formula  system  method  remark  result
reaction Hf(N(CH3)2)3Cp(g) + 1/2 Si2H6(g) → HfSi(s) + 4 C2H4(g) + 3 HCN(g) + 7/2 H2(g)  -  r²SCAN+rVV10//rev-vdW-DF2  this method missed its lab check, putting depositions too far uphill  reaction energy from total electronic energies 8.84 eV; ΔG at 200 °C with each gas at 1 bar 1.69 eV; ΔG at 300 °C with each gas at 1 bar 0.41 eV; ΔG at 400 °C with each gas at 1 bar -0.88 eV
gaseous WCl4(OiPr)2⁻  doublet, anion of: tetrachlorodiisopropoxotungsten  ωB97X-D3(BJ)  -  max. Hirshfeld spin on any one Cl atom 0.07; Hirshfeld spin population on each isopropoxo ligand -0.01